Computed values

We ran r2SCAN on an O atom (bonded to 1 Ga and 2 Zn; 3.21 Å from the defect) at interstitial H (charge +1; as a hydroxyl; nearest metals Zn at 2.3 Å, Zn at 2.4 Å, In at 2.6 Å, Zn at 2.7 Å and Ga at 2.9 Å) in low-density a-InGaZnO4 model with ρ = 4.75 g·cm⁻³ (remark: such values missed their lab check; a learned potential made the glass; the sign means little, as η is near 1) and found that its NQCC C_Q for ¹⁷O is -4.87 MHz and its asymmetry parameter η of the electric field gradient tensor is 0.95.

When an O atom (bonded to 1 In, 1 Ga and 1 Zn; 3.08 Å from the defect) at an O vacancy holding two H (charge +2; as one H on metal and a hydroxyl; the missing O was bonded to 2 Ga and 1 Zn; nearest metals Ga at 1.9 Å, Ga at 2.0 Å, Zn at 2.9 Å, Ga at 3.3 Å and Ga at 3.3 Å) in a-InGaZnO (In:Ga:Zn = 1:3:2) is calculated with r2SCAN (remark: such values missed their lab check; a learned potential made the glass), the NQCC C_Q for ¹⁷O is 5.11 MHz and the asymmetry parameter η of the electric field gradient tensor is 0.68.

When an O atom (bonded to 3 Ga; 2.73 Å from the defect) at interstitial H (charge -1; as H on metal; nearest metals Ga at 1.7 Å, In at 2.0 Å, Ga at 2.7 Å, In at 3.3 Å and In at 3.3 Å) in amorphous oxide of In and Ga in the atomic ratio 1:1 is calculated with LAK on r2SCAN geometries (remark: such values missed their lab check; a learned potential made the glass; usually not the lowest form at this charge), the NQCC C_Q for ¹⁷O is 5.31 MHz.

We ran r2SCAN on an O atom (bonded to 3 In and 1 Ga at 1.88 to 2.36 Å) in a-InGaZnO (In:Ga:Zn = 1:1:2) (defect-free, melt-quenched sample 2) (remark: such values missed their lab check; a learned potential made the glass) and found that its NQCC C_Q for ¹⁷O is 1.63 MHz and its asymmetry parameter η of the electric field gradient tensor is 0.58.

When an O atom (bonded to 1 In, 1 Ga and 2 Zn; 3.58 Å from the defect) at an O vacancy (charge 0; the missing O was bonded to 1 Ga and 2 Zn; nearest metals Ga at 1.6 Å, Zn at 1.7 Å, Zn at 1.8 Å, In at 3.0 Å and Ga at 3.4 Å) in a-InGaZnO (In:Ga:Zn = 5:1:3) is calculated with HSE06 on r2SCAN geometries (remark: such values missed their lab check; a learned potential made the glass), the NQCC C_Q for ¹⁷O is -4.39 MHz.

When an O atom (bonded to 2 In and 1 Ga; 3.95 Å from the defect) at interstitial H (charge -1; as a hydroxyl; nearest metals Zn at 2.5 Å, In at 2.6 Å, In at 2.7 Å, In at 3.4 Å and In at 3.6 Å) in a-InGaZnO (In:Ga:Zn = 10:1:1) is calculated with HSE06 on r2SCAN geometries (remark: such values missed their lab check; a learned potential made the glass; it may ionize in a larger cell; metals trap two of the electrons, and in HSE06 such forms are almost never as stable as charge +1; includes a lasting rearrangement of the glass), the NQCC C_Q for ¹⁷O is 5.65 MHz.

We ran HSE06 on r2SCAN geometries on an O atom (bonded to 1 In, 1 Ga and 1 Zn; 3.35 Å from the defect) at interstitial H (charge +1; as a hydroxyl; nearest metals Ga at 2.4 Å, Ga at 2.4 Å, Ga at 2.7 Å, Ga at 2.8 Å and Ga at 3.2 Å) in amorphous In-Ga-Zn oxide (In:Ga:Zn = 1:2:1) (remark: such values missed their lab check; a learned potential made the glass; includes a lasting rearrangement of the glass) and found that its NQCC C_Q for ¹⁷O is 5.92 MHz.

We ran LAK on r2SCAN geometries on an O atom (bonded to 4 Zn at 1.94 to 2.03 Å) in amorphous oxide of Ga and Zn in the atomic ratio 1:5 (defect-free, melt-quenched sample 1) (remark: such values missed their lab check; a learned potential made the glass) and found that its NQCC C_Q for ¹⁷O is -1.91 MHz.

When an O atom (bonded to 1 In, 1 Ga and 1 Zn; 3.95 Å from the defect) at interstitial H (charge -1; as H on metal; nearest metals Ga at 1.8 Å, In at 1.9 Å, Ga at 2.8 Å, In at 3.1 Å and In at 3.3 Å) in a-InGaZnO (In:Ga:Zn = 2:2:1) is calculated with LAK on r2SCAN geometries (remark: such values missed their lab check; a learned potential made the glass; usually not the lowest form at this charge), the NQCC C_Q for ¹⁷O is 3.85 MHz.

When an O atom (bonded to 3 In; 2.73 Å from the defect) at an O vacancy holding two H (charge 0; as two H on metals; the missing O was bonded to 3 In; nearest metals In at 1.9 Å, In at 2.1 Å, In at 2.1 Å, In at 3.7 Å and In at 3.7 Å) in amorphous oxide of In and Ga in the atomic ratio 3:1 is calculated with r2SCAN (remark: such values missed their lab check; a learned potential made the glass), the NQCC C_Q for ¹⁷O is -2.88 MHz and the asymmetry parameter η of the electric field gradient tensor is 0.81.

When an O atom (bonded to 4 In at 2.12 to 2.30 Å) in a-InGaZnO (In:Ga:Zn = 4:1:1) (defect-free, melt-quenched sample 1) is calculated with HSE06 on r2SCAN geometries (remark: such values missed their lab check; a learned potential made the glass), the NQCC C_Q for ¹⁷O is 1.55 MHz.

We ran r2SCAN on an O atom (bonded to 3 In at 2.07 to 2.11 Å) in a-In2O3 (defect-free, melt-quenched sample 3) (remark: such values missed their lab check; a learned potential made the glass) and found that its NQCC C_Q for ¹⁷O is 4.19 MHz and its asymmetry parameter η of the electric field gradient tensor is 0.33.

When an O atom (bonded to 2 In and 2 Zn at 2.00 to 2.44 Å) in a-InGaZnO (In:Ga:Zn = 2:1:1) (defect-free, melt-quenched sample 6) is calculated with LAK on r2SCAN geometries (remark: such values missed their lab check; a learned potential made the glass), the NQCC C_Q for ¹⁷O is 3.16 MHz.

When an O atom (bonded to 4 In; 3.65 Å from the defect) at interstitial H (charge +1; as a hydroxyl; nearest metals In at 2.4 Å, In at 2.5 Å, In at 2.6 Å, In at 2.8 Å and In at 3.3 Å) in amorphous oxide of In and Zn in the atomic ratio 5:1 is calculated with r2SCAN (remark: such values missed their lab check; a learned potential made the glass), the NQCC C_Q for ¹⁷O is -2.97 MHz and the asymmetry parameter η of the electric field gradient tensor is 0.89.

When an O atom (bonded to 3 In and 1 Ga; 3.05 Å from the defect) at an O vacancy holding one H (charge +1; as H on metal; the missing O was bonded to 3 In and 1 Ga; nearest metals In at 2.1 Å, Ga at 2.1 Å, In at 2.4 Å, In at 2.6 Å and In at 3.3 Å) in amorphous oxide of In and Ga in the atomic ratio 2:1 is calculated with LAK on r2SCAN geometries (remark: such values missed their lab check; a learned potential made the glass), the NQCC C_Q for ¹⁷O is 1.97 MHz.

We ran HSE06 on r2SCAN geometries on an O atom (bonded to 1 Ga and 2 Zn; 3.21 Å from the defect) at an O vacancy holding one H (charge +1; as H on metal; the missing O was bonded to 1 In and 2 Zn; nearest metals Zn at 1.9 Å, In at 2.1 Å, Zn at 2.4 Å, Zn at 3.0 Å and Zn at 3.0 Å) in a-InGaZnO (In:Ga:Zn = 1:3:6) (remark: such values missed their lab check; a learned potential made the glass) and found that its NQCC C_Q for ¹⁷O is 6.22 MHz.

When an O atom (bonded to 2 Ga and 1 Zn at 1.88 to 2.06 Å) in a-InGaZnO (In:Ga:Zn = 4:2:3) (defect-free, melt-quenched sample 6) is calculated with LAK on r2SCAN geometries (remark: such values missed their lab check; a learned potential made the glass), the NQCC C_Q for ¹⁷O is 3.15 MHz.

When an O atom (bonded to 1 In and 2 Ga at 1.86 to 2.15 Å) in amorphous oxide of In and Ga in the atomic ratio 1:5 (defect-free, melt-quenched sample 1) is calculated with r2SCAN (remark: such values missed their lab check; a learned potential made the glass), the NQCC C_Q for ¹⁷O is 6.69 MHz and the asymmetry parameter η of the electric field gradient tensor is 0.34.

When an O atom (bonded to 2 In and 1 Ga at 1.88 to 2.22 Å) in a-InGaZnO (In:Ga:Zn = 3:1:1) (defect-free, melt-quenched sample 4) is calculated with r2SCAN (remark: such values missed their lab check; a learned potential made the glass), the NQCC C_Q for ¹⁷O is 3.08 MHz and the asymmetry parameter η of the electric field gradient tensor is 0.27.

We ran HSE06 on r2SCAN geometries on an O atom (neighbours Ga at 1.87 Å (which has 4 O), Ga at 1.91 Å (4 O), Ga at 1.94 Å (4 O); 2.06 Å from the defect) at an O vacancy (charge +2; the missing O was bonded to 3 Ga; nearest metals Ga at 1.9 Å, Ga at 2.0 Å, Ga at 2.1 Å, Ga at 2.7 Å and Ga at 2.9 Å) in a-Ga2O3 (remark: such values missed their lab check; a learned potential made the glass) and found that its NQCC C_Q for ¹⁷O is 7.12 MHz and its asymmetry parameter η of the electric field gradient tensor is 0.17.

We ran r2SCAN on an O atom (bonded to 2 In and 1 Ga; 2.61 Å from the defect) at an O vacancy holding one H (charge +1; as H on metal; the missing O was bonded to 4 In; nearest metals In at 2.1 Å, In at 2.3 Å, In at 2.3 Å, In at 2.5 Å and Ga at 3.5 Å) in a-InGaZnO (In:Ga:Zn = 3:1:2) (remark: such values missed their lab check; a learned potential made the glass) and found that its NQCC C_Q for ¹⁷O is 5.42 MHz and its asymmetry parameter η of the electric field gradient tensor is 0.52.

We ran HSE06 on r2SCAN geometries on an O atom (bonded to 1 In and 3 Zn; 3.46 Å from the defect) at an O vacancy holding one H (charge -1; as H on metal; the missing O was bonded to 2 In and 2 Zn; nearest metals Zn at 1.9 Å, Zn at 2.0 Å, In at 2.2 Å, In at 2.4 Å and Zn at 3.3 Å) in amorphous oxide of In and Zn in the atomic ratio 1:2 (remark: such values missed their lab check; a learned potential made the glass; it may ionize in a larger cell; metals trap two of the electrons, and in HSE06 such forms are almost never as stable as charge +1; the sign means little, as η is near 1) and found that its NQCC C_Q for ¹⁷O is 1.69 MHz.

We ran r2SCAN on an O atom (bonded to 2 In and 2 Zn; 3.07 Å from the defect) at interstitial H (charge -1; as H on metal; nearest metals Zn at 1.6 Å, In at 2.1 Å, In at 2.3 Å, Zn at 2.6 Å and Zn at 3.1 Å) in amorphous oxide of In and Zn in the atomic ratio 1:1 (remark: such values missed their lab check; a learned potential made the glass; usually not the lowest form at this charge; includes a lasting rearrangement of the glass) and found that its NQCC C_Q for ¹⁷O is 4.41 MHz and its asymmetry parameter η of the electric field gradient tensor is 0.24.

When an O atom (bonded to 2 In, 1 Ga and 1 Zn; 2.87 Å from the defect) at an O vacancy holding one H (charge +1; as H on metal; the missing O was bonded to 1 In, 1 Ga and 1 Zn; nearest metals Zn at 1.8 Å, Ga at 2.0 Å, In at 2.7 Å, Zn at 3.3 Å and Zn at 3.4 Å) in a-InGaZnO (In:Ga:Zn = 5:1:6) is calculated with LAK on r2SCAN geometries (remark: such values missed their lab check; a learned potential made the glass), the NQCC C_Q for ¹⁷O is 2.53 MHz.